DFT results

Q: What does DFT-PBEsol give for thortveitite (Sc2Si2O7) ([001] axis strained uniaxially by +0.5%)?
A: The energy relative to the unstrained cell is 0.149 meV/atom and the uniaxial stress, positive in tension is 0.838 GPa.